DFT results

Hf3NbAl2 [C2/m] by HSEsol → density of states within about 0.4 eV of the Fermi level 0.628 states/eV per atom
LaZnSi [P-6m2] by OFR2 → density of states within about 0.4 eV of the Fermi level 0.636 states/eV per atom
Sc3ZnAlIn [I4/mmm] by PBEsol → density of states within about 0.4 eV of the Fermi level 0.633 states/eV per atom, shear modulus (Hill average) 43.71 GPa, Young's modulus (Hill average) 111.0 GPa, highest zone-centre vibration of the computed cell 290.5 cm⁻¹, energy of mixing from Sc3ZnAl2 and Sc3ZnIn2 in the P4/mmm structure 12.87 meV/atom, Poisson's ratio (Hill average) 0.270
BaCaAg2Sn2 [C2] by rev-vdW-DF2 → density of states within about 0.4 eV of the Fermi level 0.345 states/eV per atom